Calculated properties

With PBEsol, we obtain for Mn6AlGe in P4/mmm a room-temperature resistivity of 78.0 micro-ohm cm. Calculations on SnZrNi2 in Fm-3m with PBEsol + spin-orbit coupling yield a room-temperature resistivity of 57.0 micro-ohm cm. Calculations on Ta3NiS6 in P6322 with PBEsol yield a room-temperature resistivity of 120.0 micro-ohm cm. When it is measured, the resistivity is 240 μΩ cm (298 K, layered crystal). With PBEsol + spin-orbit coupling, we obtain for HfZrAl4 in F-43m a room-temperature resistivity of 37.0 micro-ohm cm. With r²SCAN, we obtain for Ga6Rh5 in Immm a room-temperature resistivity of 18.0 micro-ohm cm. With PBEsol + spin-orbit coupling, we obtain for cubic Laves phase Ir2Y a room-temperature resistivity of 150.0 micro-ohm cm. With r²SCAN, we obtain for Ta4Sr3O12 in Im-3 a room-temperature resistivity of 14.0 micro-ohm cm. With r²SCAN, we obtain for In2IrSm in Cmcm a room-temperature resistivity of 35.0 micro-ohm cm.